First-principles data

Within rev-vdW-DF2, solid In(C7H11N2)(Me)2 (C7H11N2 has SMILES CN(C)Cc1ccc[n-]1) (molecular crystal, space group P21/c, 4 formula units per primitive cell, hypothetical packing copied from the Al analogue) (remark: the real compound may be bridged, and far less volatile) is found to have a mean In-N bond length of 2.285 Å, a mean In-C bond length of 2.171 Å, a shortest intermolecular C-H contact of 2.69 Å, a shortest intermolecular H-H contact of 2.22 Å, a shortest intermolecular C-C contact of 3.39 Å and a shortest intermolecular In-C contact of 3.65 Å. Within rev-vdW-DF2, solid In(C17H32N3)(Me)2 (C17H32N3 has SMILES CCN(CC)C(=NC1CCCCC1)[N-]C1CCCCC1) (molecular solid, space group: C2/c, formula units per primitive cell: 2, packing: hypothetical, from the Al analog) (remark: the real compound may be bridged, and far less volatile) is found to have a mean In-N bond length of 2.235 Å, a mean In-C bond length of 2.173 Å, a shortest intermolecular H-H contact of 2.10 Å, a shortest intermolecular C-H contact of 2.84 Å and a shortest intermolecular C-C contact of 3.50 Å.